DFT results

The (110) surface plane of tetragonal Al2AgV [P4/mmm, #123] (5.8-Å-thick slab) was studied in vdW-DF-C09 (remark: doubtful), where its magnetization M equals 0.16 μB/atom.

Within HSE, orthorhombic Zn2Au5PdCa8 [Fmm2, #42] (remark: doubtful: it includes the strain energy of another functional's geometry) is found to have a ΔH_mix relative to Ca4Au3Zn (Pmm2) and Ca4Pd3Zn (Pmm2) of -0.548 meV/atom.

The (001) surface plane of orthorhombic Sn2InPd8 [Immm, #71] (6.1-Å-thick slab) was studied in r²SCAN, where its N(E) within ~0.2 eV of EF equals 0.608 states/eV per atom.

Within HSE, Ta2Rh2In [I4/mmm] (remark: doubtful: it includes the strain energy of another functional's geometry) is found to have an E_f of -0.61 eV per atom.

A neutral Co vacancy defect (next to 8 Co, 2 Nb, 1 Ta and 1 W) in trigonal Co12W2NbTa [P3m1, #156] (48-atom supercell, referenced to the pure elements) was studied in GGA-PBEsol, where its formation energy equals 2.14 eV.

Within HSE, a neutral B interstitial in Ag5Pb2O6 [P-31m] (26-atom cell, from the pure elements) (remark: doubtful: it includes the strain energy of another functional's geometry) is found to have a formation energy of -3.75 eV.

Within r2SCAN+rVV10, the (110) surface plane of tetragonal ordered ZnSe0.5Te0.5 [I-42d, #122] (18.6-Å-thick slab) is found to have a calculated band gap Eg of 2.06 eV. Measurements on bulk ZnSe0.5Te0.5 (alloy, F-43m) find a band gap of 2.3 eV.

Within TASK, the (010) surface plane of monoclinic Ga3PAs2 [Cc, #9] (5.9-Å-thick slab) is found to have a VBM depth below vacuum of 5.31 eV.